Simulation summary

[transition-state theory on ωB97M-V//r2SCAN+rVV10] Si(100)-(2×1):Cl with one Cl on each dimer atom, etch step (*Si)SiCl3 + HCl(g) → *SiH + SiCl4(g) (HCl breaking the last Si-Si back bond; once the site has reacted with 2 HCl), 1.18 nm² surface cell (remark: r2SCAN+rVV10 missed its lab check on barriers; a higher saddle may lie on the way; a lower path may exist; includes the strain of a crowded layer; other bonds change too): log10 of the gas-surface reaction rate per open site in s⁻¹ at 1 Torr and 25 °C, gas phase as the initial state = -26.6, log10 of the gas-surface reaction rate per open site in s⁻¹ at 1 Torr and 250 °C, gas phase as the initial state = -13.9, log10 of the gas-surface reaction rate per open site in s⁻¹ at 1 Torr and 600 °C, gas phase as the initial state = -7.1, common logarithm of the elementary-step rate constant in s⁻¹ at 25 °C, referenced to the adsorbed state = -20.6, common logarithm of the elementary-step rate constant in s⁻¹ at 250 °C, referenced to the adsorbed state = -7.1
[transition-state theory on rev-vdW-DF2//r2SCAN+rVV10] OH-terminated α-cristobalite SiO₂(101), 4.9 single SiOH/nm², reaction O-HfBr3* + H2O → O-HfBr2(OH)* + HBr (co-reactant's ligand exchange; following O-H* + HfBr4 → O-HfBr3* + HBr; the grafted Hf is bonded to one O and one OH of the surface), 1.63 nm² surface cell (remark: r2SCAN+rVV10 missed its lab check on barriers; the products lie above the transition state): common logarithm of the barrier-crossing frequency per free site, in s⁻¹, from the gas at 1 Torr and 200 °C = 3.3, common logarithm of the barrier-crossing frequency per free site, in s⁻¹, from the gas at 1 Torr and 300 °C = 3.3, common logarithm of the barrier-crossing frequency per free site, in s⁻¹, from the gas at 1 Torr and 400 °C = 3.3, log k (base 10, s⁻¹) referenced to the adsorbed state, T = 100 °C = 2.8, log k (base 10, s⁻¹) referenced to the adsorbed state, T = 200 °C = 5.2, log k (base 10, s⁻¹) referenced to the adsorbed state, T = 300 °C = 6.8